First-principles data

Formula & Symmetry & Theory & Result \\
\hline
Rb2PbHfTe4 & P2/m & r2SCAN+rVV10 shifted to the HSE06 gap & RI at 589 nm (close to the ab-plane normal) 2.95; RI at 589 nm (along b) 3.92; refractive index at 589 nm for light polarized at 3° to a 5.58 \\
MnTaO$_{4}$ & P-1 & r2SCAN+U shifted to the HSE06 gap & refractive index n for 589 nm light polarised at 35° to the c axis 2.12; refractive index at 589 nm for light polarized at 29° to a 2.38; RI at 589 nm (vibration direction 27° from b) 2.44 \\
Li$_{2}$OsO$_{4}$ & P-1 & r2SCAN shifted to the HSE06 gap & refractive index n for 589 nm light polarised at 30° to the c axis 2.43; refractive index at 589 nm nearly normal to the ac plane 2.60; refractive index at 589 nm for light polarized at 30° to a 3.84 \\
C$_{10}$H$_{18}$O$_{3}$ & P-1 & r2SCAN+rVV10 shifted to the HSE06 gap & RI at 589 nm (vibration direction 9° from b) 1.57; refractive index n for 589 nm light polarised at 23° to the c axis 1.60; refractive index at 589 nm for light polarized at 26° to a 1.62 \\
K$_{2}$Ho$_{2}$PaS$_{6}$ & C2/m & r2SCAN+rVV10 shifted to the HSE06 gap & RI (λ = 589 nm, ⊥ ab plane) 2.08; index of refraction for a-polarized light (589 nm) 2.58; RI at 589 nm (along b) 2.57 \\
La$_{6}$O$_{8}$Se & R-3 & r2SCAN shifted to the HSE06 gap & ordinary index n$_{o}$ at 589 nm (E ⊥ c) 2.16; refractive index n$_{c}$ at 589 nm 2.14 \\
Rb$_{2}$SnIBr$_{5}$ & I4mm & r2SCAN+rVV10 shifted to the HSE06 gap & ordinary index n$_{o}$ at 589 nm (E ⊥ c) 2.00; refractive index n$_{c}$ at 589 nm 2.23 \\
NaCl$_{3}$ & Pnma & r2SCAN shifted to the HSE06 gap & index of refraction for a-polarized light (589 nm) 2.46; RI at 589 nm (along b) 1.60; refractive index n$_{c}$ at 589 nm 2.11 \\
AgAs$_{3}$O$_{8}$ & C2/m & r2SCAN shifted to the HSE06 gap & RI at 589 nm (along b) 1.86; refractive index at 589 nm for light polarized at 38° to a 1.89; refractive index n for 589 nm light polarised at 40° to the c axis 2.02 \\
RbAgHfF6 & P-31c & r2SCAN shifted to the HSE06 gap & ordinary index n$_{o}$ at 589 nm (E ⊥ c) 1.45; refractive index n$_{c}$ at 589 nm 1.43 \\
Cs$_{2}$Al$_{2}$As$_{2}$O$_{7}$ & Imm2 & r2SCAN shifted to the HSE06 gap & index of refraction for a-polarized light (589 nm) 1.73; RI at 589 nm (along b) 1.68; refractive index n$_{c}$ at 589 nm 1.73 \\
C$_{12}$H$_{9}$BrN$_{2}$ & P-1 & r2SCAN+rVV10 shifted to the HSE06 gap & refractive index at 589 nm for light polarized at 49° to a 1.61; RI at 589 nm (vibration direction 49° from b) 2.12; refractive index n for 589 nm light polarised at 19° to the c axis 2.39 \\
InSnF$_{3}$ & Cm & r2SCAN+rVV10 shifted to the HSE06 gap & refractive index n for 589 nm light polarised at 43° to the c axis 2.11; RI at 589 nm (along b) 2.25; refractive index at 589 nm for light polarized at 11° to a 2.32 \\
RuXeF$_{7}$ & P2$_{1}$/c & r2SCAN+rVV10 shifted to the HSE06 gap & refractive index at 589 nm for light polarized at 53° to a 1.67; refractive index n for 589 nm light polarised at 15° to the c axis 1.77; RI at 589 nm (along b) 1.85 \\
BiInCl4 & C2/c & r2SCAN shifted to the HSE06 gap + spin-orbit coupling & RI (λ = 589 nm, ⊥ ab plane) 2.16; RI at 589 nm (along b) 2.22; index of refraction for a-polarized light (589 nm) 2.35 \\
Na3NiRh3S8 & R-3m & r2SCAN shifted to the HSE06 gap & ordinary index n$_{o}$ at 589 nm (E ⊥ c) 3.93; refractive index n$_{c}$ at 589 nm 2.83 \\